Calculated properties

PBE run on SnSi₄C₃Ge₂ (space group P3m1, trigonal), neutral vacancy on the C sublattice (site 2 of 3), simulation box of 30 atoms finished: density of states N(E) averaged over approximately E_F ± 0.4 eV = 0.208 states/eV per atom
PBEsol run on Mn₂Pt₂SnSb (space group R3m, rhombohedral), Cr substitutional on Mn (site 1 of 2), Cr doping level: 12.5% finished: density of states N(E) averaged over approximately E_F ± 0.4 eV = 0.445 states/eV per atom, spin polarisation of the electronic states near the Fermi level = 26.89 %, net spin magnetic moment per cell = 28.47 μ_B, largest single-site spin moment (m_max) = 3.681 μ_B